Calculated properties

Formula & Case & Functional & Mean distance from O to 3 W neighbours (for the defect's O) [Å] \\
\hline
2H-WSe$_2$ & O dopant on a Se site, C_3v-symmetric center with charge 0, 2H host at measured lattice parameters & DFT-PBEsol & 2.067 \\